{"compound": "orthorhombic MoN2Ti (100)", "space_group": "Pmm2", "method": "r²SCAN", "surface energy per unit area [J/m^2]": 3.15}
{"compound": "tetragonal LuRu4Sc2W (221)", "space_group": "P4/mmm", "method": "r²SCAN", "surface energy per unit area [J/m^2]": 2.44}
{"compound": "orthorhombic B3HfW2 (102)", "space_group": "Pnma", "method": "r²SCAN", "surface energy per unit area [J/m^2]": 2.88}
{"compound": "MnFe5Al6", "space_group": "Cmmm", "system": "(010) surface", "method": "r²SCAN", "surface energy per unit area [J/m^2]": 1.94}
{"compound": "rock-salt erbium antimonide (100)", "method": "r²SCAN+rVV10", "surface energy per unit area [J/m^2]": 0.78}
{"compound": "ZnGaAl2SiN5", "space_group": "P21", "system": "(10-4) surface", "method": "r²SCAN", "surface energy per unit area [J/m^2]": 2.14}
{"compound": "cubic O6RbW2 (210)", "space_group": "Fd-3m", "method": "r²SCAN", "surface energy per unit area [J/m^2]": 0.60}
{"compound": "wolframite-type manganese molybdate (110)", "method": "r²SCAN+U", "surface energy per unit area [J/m^2]": 0.67}
{"compound": "Zr6ReZn5", "space_group": "Cmmm", "system": "(132) surface", "method": "r²SCAN", "surface energy per unit area [J/m^2]": 1.88}
{"compound": "monoclinic Mg5SSe3Te (201)", "space_group": "Cm", "method": "r²SCAN+rVV10", "surface energy per unit area [J/m^2]": 0.60}
{"compound": "monoclinic Ba2Ga3Se6Te2Tl (001)", "space_group": "P2/m", "method": "r²SCAN", "surface energy per unit area [J/m^2]": 0.35}
{"compound": "BiCdO2Br", "space_group": "Amm2", "system": "(102) surface", "method": "r²SCAN+D4", "surface energy per unit area [J/m^2]": 0.57}
{"compound": "wurtzite gallium antimonide (21-30)", "method": "r²SCAN+rVV10", "surface energy per unit area [J/m^2]": 0.62}
{"compound": "CsCl-type HfOs (110)", "method": "r²SCAN", "surface energy per unit area [J/m^2]": 2.84}
{"compound": "Mo3B2", "space_group": "P4/mbm", "system": "(201) surface", "method": "r²SCAN", "surface energy per unit area [J/m^2]": 2.82}
{"compound": "tetragonal Cu2NaO4 (301)", "space_group": "I4_1/a", "method": "r²SCAN+U+rVV10", "surface energy per unit area [J/m^2]": 0.65}